Ta$_6$W$_5$Ga (space group Immm, No. 71)
functional: DFT (r2SCAN)
remark: metallic, and in good metals electrons carry most of the heat
B/G ratio: 2.55
longitudinal wave velocity: 4.64 km/s
shear wave velocity: 2.36 km/s
average sound velocity: 2.64 km/s
Debye temperature (Θ$_D$): 307 K
κ$_L$,min: 0.79 W m-1 K-1

Hf$_2$Pt$_3$Zn (space group P4mm, No. 99)
functional: DFT (r2SCAN)
remark: metallic, and in good metals electrons carry most of the heat
B/G ratio: 2.70
longitudinal wave velocity: 4.10 km/s
shear wave velocity: 2.04 km/s
average sound velocity: 2.29 km/s
Debye temperature (Θ$_D$): 265 K
κ$_L$,min: 0.69 W m-1 K-1

ScNb$_5$C$_6$ (space group C2/m, No. 12)
functional: DFT (r2SCAN)
remark: metallic, and in good metals electrons carry most of the heat
B/G ratio: 1.37
longitudinal wave velocity: 8.97 km/s
shear wave velocity: 5.45 km/s
average sound velocity: 6.02 km/s
Debye temperature (Θ$_D$): 797 K
κ$_L$,min: 2.2 W m-1 K-1

YRhSi$_2$ (space group Cmcm, No. 63)
functional: DFT (r2SCAN)
remark: metallic, and in good metals electrons carry most of the heat
B/G ratio: 3.15
longitudinal wave velocity: 5.70 km/s
shear wave velocity: 2.69 km/s
average sound velocity: 3.03 km/s
Debye temperature (Θ$_D$): 346 K
κ$_L$,min: 0.91 W m-1 K-1